Simulation summary

harmonic transition-state theory on rev-vdW-DF2 run on Al(CH3)3I(ads) → Al(CH3)2I(ads) + CH3(ads) on mixed-terminated (Al/Sc) Al3Sc(111) (remark: this method missed its lab check on barriers; an adsorbate has partly split; no saddle, as the path falls straight to the products) finished: log10(kf/s⁻¹) at 200 °C = 7.0, log10(kf/s⁻¹) at 300 °C = 7.9, log10(kf/s⁻¹) at 400 °C = 8.5
ωB97M-V/SMD//B3LYP-D4 run on HCl-mediated W–O bond scission in the WO3 model cluster WO2(OH)-OWO2OH in water, explicit solvation by 3 extra waters, 1 molar etchant in preassociated form, bond from metal to entering group formed first (remark: this method missed its lab check; rough, as its top isn't a saddle; the metal has fewer neighbors than in many solids, so may react far more easily than its film; the metal may hold too few waters; ωB97M-V's barriers on metals are below measured ones; forms with a further bridge, which can be much lower, were left out) finished: effective activation Gibbs energy at 25 °C (maximum rise above the lowest preceding minimum, reactants included) = 56.7 kJ mol⁻¹, log10 of the Eyring rate constant per bond (s⁻¹) at 25 °C and 1 M preassociated etchant = 2.9
rev-vdW-DF2//r2SCAN+rVV10 run on amorphous WO3 with 4.1 OH per nm² (a model of tungsten's native oxide), reaction O-H* + HfCl4 → O-HfCl3* + HCl at a full inhibitor layer of acetic acid (bound by AcOH + OH* → C2H3O2* + H2O; 3.4 per nm²), less one molecule per cell,, 1.46 nm² cell (remark: not checked against measurements; one patch of a glass that a learned potential made; other bonds change too) finished: ΔE_rxn (separated reactants → separated products) = -0.15 eV
LAK on r2SCAN geometries run on indium gallium oxide (amorphous, 1 In per 2 Ga), O atom (bonded to 2 In and 2 Ga; 3.70 Å from the defect) at interstitial H (charge -1; as a hydroxyl; nearest metals Ga at 2.5 Å, In at 2.6 Å, Ga at 2.7 Å, In at 2.7 Å and In at 3.5 Å) (remark: such values missed their lab check; a learned potential made the glass; metals trap two of the electrons, and in HSE06 such forms are almost never as stable as charge +1; includes a lasting rearrangement of the glass) finished: ¹⁷O NMR quadrupolar coupling parameter C_Q = 3.01 MHz
PBE0-D3(BJ)//ωB97X-D3(BJ) run on bond breaking in a free MnCl molecule to give neutral Mn and Cl atoms (remark: not checked against measurements) finished: dissociation energy at 0 K = 3.75 eV
scalar-relativistic PBE0 run on single gas-phase pair of neutral He and Xe atoms, lowest-energy state found, separate α and β spatial orbitals (remark: unlike r2SCAN's) finished: net number of unpaired spins at a separation of 0.125 Å = 0.00
HSE06-D3//r2SCAN+rVV10 run on adsorbed WF6 on amorphous Al2O3 at an OH coverage of 7.2 groups per nm², molecular adsorbate, areal density 0.90 nm⁻² (remark: not checked against measurements; one small patch, and a learned potential made the glass; the surface is metastable, as it has a lower form; a bond of the surface opens) finished: ΔE_ads (negative means binding) = -1.36 eV
r2SCAN-D4//ωB97X-D3(BJ) run on ZrHF + H channel of gas-phase ZrH2F dissociation (remark: not checked against measurements) finished: dissociation energy at 0 K = 3.04 eV
LAK on r2SCAN+rVV10 geometries run on 2H-MoSe2 (P63/mmc) with As on 1.56% of the Se sites (5.0×10²⁰ cm⁻³), bulk layered crystal, periodic array of neutral dopants, at the undoped r2SCAN+rVV10 lattice, no spin-orbit coupling (remark: not checked against measurements) finished: free-hole count per dopant = 1
a collision-limit estimate on CCSD(T)//PBE0-D3(BJ) run on gas-phase reaction Si(allyl)(OMe)3 → Si(OMe)3 + allyl (remark: not checked against measurements; the program warned about an electronic state) finished: log10 of an upper bound on the high-pressure rate constant in s⁻¹ at 200 °C = -18.3, log10 of an upper bound on the high-pressure rate constant in s⁻¹ at 300 °C = -11.7, log10 of an upper bound on the high-pressure rate constant in s⁻¹ at 400 °C = -7.1
DD-RSH-CAM run on rutile tin dioxide, Co-for-Sn substitution finished: shortest Co–O separation, defect charge +3 = 1.77 Å, magnitude of the Co displacement from its lattice site for defect charge +3 = 0.52 Å, shortest Co–O separation, defect charge +1 = 1.85 Å, magnitude of the Co displacement from its lattice site for defect charge +1 = 0.26 Å, shortest Co–O separation, defect charge 0 = 1.95 Å, magnitude of the Co displacement from its lattice site for defect charge 0 = 0.12 Å
rev-vdW-DF2 run on MoH2 adsorbed on Si-terminated t-MoSi2(112) finished: net Bader charge of the adsorbate = -0.84 e, ΔΦ (after minus before adsorption) at one adsorbate per 1.24 nm² = -0.01 eV, harmonic ν_max of the adsorbate = 1340 cm-1
rev-vdW-DF2//r2SCAN+rVV10 run on bare Ru(0001) surface, reaction RuCpEt(CO)2 → Ru(C5H5)Et(CO)* + CO* (RuCpEt(CO)2 = dicarbonyl(cyclopentadienyl)(ethyl)ruthenium) at a full inhibitor layer of bis(dimethylamino)dimethylsilane (bound by SiMe2(NMe2)2 → SiC6H17N2* + ½ H2; 1.9 per nm²), less one molecule per cell,, 1.57 nm² supercell (remark: not checked against measurements) finished: final-state energy with products adsorbed, relative to reactants at infinite separation = -2.73 eV
r2SCAN+rVV10 run on amorphous HfF4, reaction Hf* + 4 F* + Si(CH3)3(OCH3)(g) → Hf vacancy + HfF3(OCH3)(g) + SiF(CH3)3(g) at a top Hf atom (originally bonded to 6 F), 1.39 nm² cell (remark: this method missed its lab check on which materials etch; one site of one small amorphous model) finished: overall reaction energy per atom removed = 2.81 eV
r2SCAN+rVV10 run on polar orthorhombic (Pca21) HfO2 with Sn on 6.25% of the cation sites, (111) film at -2% biaxial strain, one quasi-random Hf30Sn2O64 cell, single domain, axis 1 the long one and 3 along the polarization as counted from fluorite (remark: not checked against measurements) finished: elastic constant C11 = 452 GPa, elastic constant C22 = 431 GPa, elastic constant C33 = 408 GPa, elastic constant C23 = 144 GPa, elastic constant C13 = 138 GPa, elastic constant C12 = 186 GPa
r2SCAN run on amorphous In-Ga-Zn-O (In:Ga:Zn = 4:1:1), O atom (bonded to 1 In, 1 Ga and 1 Zn; 3.96 Å from the defect) at interstitial H (charge +1; as a hydroxyl; nearest metals In at 2.3 Å, In at 2.6 Å, Zn at 2.6 Å, In at 2.6 Å and In at 2.8 Å) (remark: not checked against measurements; a learned potential made the glass; without the cell's charged background, about 0.2 eV higher per unit of positive charge; with the core hole its sign may differ) finished: initial-state O 1s binding energy relative to the average for oxygen in the defect-free film = -0.12 eV, initial-state O 1s core-level binding energy shift relative to the same atom in the defect-free structure = 0.15 eV